Simulation summary

At the B2GP-PLYP-D3(BJ)//ωB97X-D3(BJ) level, the gas-phase ion-pair formation e⁻ + GeH2(NH2) → GeH(NH2)⁺ + H⁻ + e⁻ (remark: not checked against measurements) shows an Eth (thermochemical, 0 K) of 9.79 eV.
At the r²SCAN+rVV10 level, a free-standing (110) film of 9 cation layers cut from rock salt (Fm-3m) AlN (bare) (remark: not checked against measurements) shows an average bond distance in metal layer 1 counting inward from the surface (mean of top and bottom) of 1.958 Å, an average bond distance in metal layer 2 counting inward from the surface (mean of top and bottom) of 1.995 Å, an average bond distance in metal layer 3 counting inward from the surface (mean of top and bottom) of 2.017 Å, an average bond distance in metal layer 4 counting inward from the surface (mean of top and bottom) of 2.012 Å and an average bond distance in metal layer 5 counting inward from the surface (mean of top and bottom) of 2.016 Å.
According to ωB97M-V//ωB97X-D3(BJ), the gas-phase dissociative electron attachment e⁻ + Zn(NHMe) → Zn + NHMe⁻ (remark: not checked against measurements) has an Eth (thermochemical, 0 K) of 0.22 eV.
According to PBE0-D3(BJ) on r²SCAN+rVV10 geometries, the reaction Si-N + H2 → Si-H + H-N of one molecule with one Si-N bond in Si36N22C28H54 model of a-SiCN:H at 39 at% H (single site selected for low TS energy: bond length 1.75 Å, attacked Si bound to 2 N and 2 C, leaving N bound to 1 H and 2 Si at 108° and 115° to the breaking bond) (remark: the glass is a bond-switching model; the attacked bond doesn't fully break) has a calculated Γ–Γ gap of the periodic cell in the product configuration of 5.44 eV.